Computed values

Crystal  Space group  System  Theory  Result
Bi2PbO4  C2/m  -  HSE06  theoretical VBM–CBM gap 2.87 eV
VRaF6  C2/m  -  r2SCAN+U  average on-site plus induced spin moment μs per V 1 Bohr magnetons
Sc3PoI7  P3m1  -  r2SCAN+rVV10  ΔEf -1.38 eV atom⁻¹
MnLiNa2H6  Fm-3m  -  r²SCAN  main component Vzz of the EFG tensor at H 1.02 ×10²¹ V/m²; EFG asymmetry (H) 0.00; magnitude of the H quadrupole coupling constant 0.070 MHz; max. NQR freq. (H) 0.053 MHz
MgFePd2  P4/mmm  -  r²SCAN  iron 3d density of states at the Fermi energy per eV per iron atom 1.06; palladium 4d density of states at the Fermi energy per eV per palladium atom 0.19
Y2BaSi2O7F2  P-1  -  r2SCAN shifted to the HSE06 gap  direct absorption onset at α = 1 μm⁻¹ 7.20 eV; theoretical energy difference ΔE (absorption onset minus band gap) 0.27 eV; direct absorption onset at α = 10 μm⁻¹ 7.86 eV; direct-transition absorption coefficient α(589 nm) 0.00 per μm; ideal solar cell efficiency for a 0.5 μm thick absorber with direct absorption only 0.0 %
SnNi2Sb  P-6m2  Sn-119 Moessbauer spectrometry  r²SCAN  δ(Sn) relative to CaSnO3 or SnO2 1.84 mm/s; ΔEQ(Sn) -0.88 mm/s; main component Vzz of the EFG tensor at Sn 10.6 ×10²¹ V/m²; EFG asymmetry (Sn) 0.00
GaPtNiTi  F-43m  -  r²SCAN  wavelength at the reflectance minimum 660 nm; minimum reflectance of the dip 43 %
Rh4Fe3V  Pmma  -  r²SCAN  plasma frequency ωp 3.01 eV; RMS Fermi velocity 2.45 ×10⁵ m/s; ρ0λ product 17.1 ×10⁻¹⁶ Ω m²; plasma frequency along the direction where it is lowest 2.71 eV; largest principal plasma frequency 3.25 eV; resistivity × MFP along the best axis 16.2 ×10⁻¹⁶ Ω m²
In2AuS  R-3m  -  r²SCAN  real part ε1 of the complex permittivity for 633 nm light -8.3; imaginary permittivity ε″ at 633 nm 19
Sn2GaPd8  Immm  -  r²SCAN  main component Vzz of the EFG tensor at Ga 4.90 ×10²¹ V/m²; EFG asymmetry (Ga) 0.87; magnitude of the Ga quadrupole coupling constant 20.3 MHz; max. NQR freq. (Ga) 11.3 MHz; main component Vzz of the EFG tensor at Sn -5.93 ×10²¹ V/m²; EFG asymmetry (Sn) 0.06
Cu2Mg3Ca  P6/mmm  -  r²SCAN  calcium 3d density of states at the Fermi energy per eV per calcium atom 0.54; copper 3d density of states at the Fermi energy per eV per copper atom 0.049
BeNbSi  Pnma  -  r²SCAN  niobium 4d density of states at the Fermi energy per eV per niobium atom 0.79; silicon 3p density of states at the Fermi energy per eV per silicon atom 0.10
ZnCuIr  C2/m  -  r²SCAN  theoretical VBM–CBM gap 0.00 eV
Zn8AgCa3  R3m  -  r²SCAN  ΔEf -0.23 eV atom⁻¹
CuK2As  Cmcm  -  HSE06  theoretical lowest direct bandgap 2.02 eV; theoretical electronic band gap Eg with SOC included 1.87 eV